## Rh3Ca2As in No. 166, neutral point defect V_As, 24-atom supercell, elemental reference states
r2SCAN results
defect formation energy: 4.00 eV

## Ti4HfSc3N8 in No. 12
r2SCAN results
E_form: -2.07 eV/atom

## AlZrSc(1 1 0) surface in No. 107, 11.1-Å-thick slab
r²SCAN+SOC results
DOS near E_F (about ±0.2 eV): 0.959 states/eV per atom

## Fe2PdNi6, (001) film, about 7 Å thick (on the ordered crystal's own axes)
PBEsol results
length of lattice vector a: 3.535 angstrom
unit-cell edge length b: 7.920 angstrom
mean distance to the closest neighbouring atom: 2.395 angstrom
geometric thickness (center to center of the outermost atoms): 6.130 angstrom

## CuPdBa2N in No. 123, point defect Cl_N, 1 out of 6
PBEsol results
substitution energy E_sub: -0.58 eV

## BaSrPd2P2 in P-3m1, Se substituting for P, 1 in 8
r2SCAN results
DOS near E_F (about ±0.4 eV): 0.495 states/eV per atom

## RhIr6Ti in No. 225, point defect Fe_Rh, 1 out of 4
HSE06 results
remark: doubtful
total magnetic moment per cell: 1.448 μB

## GaTi2C MAX phase in No. 194, point defect In_Ti, 1 out of 16
HSE06 results
remark: doubtful: it includes the strain energy of another functional's geometry
substitution energy E_sub: 3.69 eV

## Al5Zn2Ti in No. 2
r²SCAN+SOC results
DOS near E_F (about ±0.4 eV): 0.322 states/eV per atom

## MgYPt4Al2 in R-3m, (11-20) surface, 6.4 Å film
r²SCAN+D3(BJ)-ATM results
remark: doubtful: it includes the strain energy of another functional's geometry
surface energy per unit area: 1.65 J/m^2

## VTiS3 in No. 11
MACE-MPA-0 (machine-learned potential) results
lowest ω_opt(Γ) (< 0 if imaginary): 113.5 cm^-1

## NbCrCN(11-20) surface in No. 160, 4.6-Å-thick slab
HSE06 results
remark: doubtful
work function Φ: 3.97 eV

## monoclinic WMgO4, point defect Se_W, 1 out of 8
optB86b-vdW results
remark: doubtful: it includes the strain energy of another functional's geometry
substitution energy E_sub: 7.15 eV

## ZnSb2(0 0 1) surface in No. 96, 10.5-Å-thick slab
PBEsol results
surface energy per unit area: 0.33 J/m^2

## BaPtZn3 in Cmc21, (010) surface, 12.0 Å film
HISS results
remark: doubtful: it includes the strain energy of another functional's geometry
surface energy per unit area: 0.54 J/m^2

## Mo3V8Ti in No. 156
r²SCAN+SOC results
DOS near E_F (about ±0.4 eV): 0.731 states/eV per atom

## ZnNiIrTa in No. 119
PET-OMat-S (machine-learned potential) results
remark: without LO-TO splitting
ω_max(Γ): 212 cm^-1

## SrBaSbCl in No. 160
LAK results
remark: doubtful
m_e*: 0.45 m₀

## CoYb3 in No. 62
HSE06 results
calculated E_gap: 0.00 eV

## Cs2O8IBr in I-4m2
PBEsol results
remark: doubtful: two programs disagree under PBEsol
hole eff. mass (directional harmonic avg.): 4.730 m₀

## Ti4AuZnC2 in P-6m2
r2SCAN results
DOS near E_F (about ±0.2 eV): 0.636 states/eV per atom

## Al2PdPt2MnTi2 in No. 115, neutral point defect V_Pt (next to 4 Al, 4 Mn and 4 Ti), 32-atom simulation cell
r2SCAN results
DOS near E_F (about ±0.4 eV): 0.484 states/eV per atom

## CaSb2O4 in C2/m, neutral O vacancy (site 4 of 4), 28-atom cell, from the pure elements
r²SCAN+D3(BJ) results
defect formation energy: 4.12 eV

## SnCs2Br4I2 in No. 139
GAM results
remark: doubtful: it includes the strain energy of another functional's geometry
E_form: -1.21 eV/atom